Computed values

| crystal | symmetry | case | theory | result |
|---|---|---|---|---|
| intermetallic NiAl5(100) surface | Cmmm | 5.9 Å film | GGA-PBE | mean nearest-neighbour distance 2.657 Å; slab thickness between the outermost nuclei 4.198 Å; min. internuclear distance 2.472 Å |
| intermetallic CoAg(11-20) surface | P-6m2 | 6.8 Å film | GGA-PBE | mean nearest-neighbour distance 2.490 Å; slab thickness between the outermost nuclei 5.833 Å; min. internuclear distance 2.232 Å |
| magnesium cadmium zinc oxide MgCdZn2O4 | Cm | (010) facet, 6.7 Å film | GGA-PBEsol | mean nearest-neighbour distance 1.938 Å; slab thickness between the outermost nuclei 5.296 Å; min. internuclear distance 1.861 Å |
| TiWCP(11-20) surface | R3m | 7.8 Å film | GGA-PBEsol | mean nearest-neighbour distance 2.163 Å; slab thickness between the outermost nuclei 6.758 Å; min. internuclear distance 2.010 Å |
| NiIBr | R3m | two-dimensional crystal, 4 layers | rev-vdW-DF2 | mean nearest-neighbour distance 2.617 Å; thickness excluding van der Waals radii 21.77 Å; avg. interlayer spacing 6.284 Å |
| intermetallic TiCu(11-20) surface | P-6m2 | 6.8 Å film | GGA-PBE | mean nearest-neighbour distance 2.608 Å; slab thickness between the outermost nuclei 5.416 Å; min. internuclear distance 2.575 Å |
| sodium lithium sulfide Na3LiS4 | P-6m2 | (11-20) facet, 6.5 Å film | GGA-PBEsol | mean nearest-neighbour distance 2.401 Å; slab thickness between the outermost nuclei 4.511 Å; min. internuclear distance 2.149 Å |
| BiSbSTe2 | C2/m | two-dimensional crystal, 2 layers | PBE+D3(BJ) | mean nearest-neighbour distance 2.950 Å; thickness excluding van der Waals radii 16.76 Å; avg. interlayer spacing 9.767 Å |